First-principles data

[HSE06] ordered Hf₀.₇₅Zr₀.₂₅Se₁.₂₅Te₀.₇₅ (Pm, No. 6): calculated energy gap between occupied and unoccupied states = 0.000 eV
[r2SCAN+D3(BJ)] BAlSb₂ (P4̄m2, No. 115), substitutional zinc impurity at the boron site, 25% Zn: calculated energy gap between occupied and unoccupied states = 0.000 eV